Calculated properties

ordered Ge0.375Si0.625 in Pm, #6, neutral Xe interstitial (Xe_i), 32-atom host supercell, Ge-rich regime / PBEsol / formation energy: 6.11 eV
(110)-oriented AgBa2Sb surface in Fm-3m, #225, film thickness 11.6 Å / PBE (remark: doubtful: it includes the strain energy of another functional's geometry) / surface energy: 0.40 J/m²
Cu6PtCo in P4/mmm, #123, neutral Cu-on-Pt antisite defect (Cu_Pt), 32-atom simulation cell / PBE (remark: doubtful) / density of states within about 0.4 eV of the Fermi level: 0.696 states/eV per atom / spin polarisation near the Fermi level: -54.23 %
BaZn2As2 in Pnma, (010) surface, 4.2 Å film / revPBE+D3(BJ) / electron affinity: 2.73 eV
rutile TiO2 / PBEsol / formation energy: -3.09 eV per atom [observed: formation enthalpy -218 kcal/mol (rutile, 298 K)]
HfZrO4 in P-4m2, neutral Hf-on-Zr antisite, 24-atom cell, from the pure elements / LDA (remark: doubtful: it includes the strain energy of another functional's geometry) / formation energy: -0.43 eV
ordered TlCl0.5Br0.5 in R-3m, #166 / HSE06 / calculated band gap: 2.75 eV
Ga9InY2N12 in P1, #1 / HSE06@PBE / calculated band gap: 2.42 eV